Compound, Space group, System, Functional, Remark, Result
tetragonal Rh2USi2, I4/mmm, "biaxial ε_∥ = +1.2%, (110) plane", SevenNet-l3i5 (machine-learned potential), -, strain-induced change in total energy 4.205 meV/atom; mean in-plane stress (negative in compression) 3.375 GPa
tetragonal Ga2Hf3, P4/mbm, "biaxial ε_∥ = +2%, (001) plane", DFT-HSE06, doubtful, strain-induced change in total energy 0.775 meV/atom